Calculated properties

According to GGA-PBEsol, trigonal Mo3IrPtAl3 (P3) (P3 order with 58% unlike pairs) has a mean density of states in a window of roughly ±0.4 eV centred on EF of 0.776 states/eV per atom, a highest Γ-point phonon frequency of the simulation cell of 477.5 cm-1 and a ΔE relative to the R3 configuration of -7.009 meV per atom.